Computed values

KBaMo₆Te₆ (P6̄, hexagonal) / r2SCAN-L / mixing enthalpy with respect to P63/m BaMo₃Te₃ and P63/m KMo₃Te₃ -5.957 meV per atom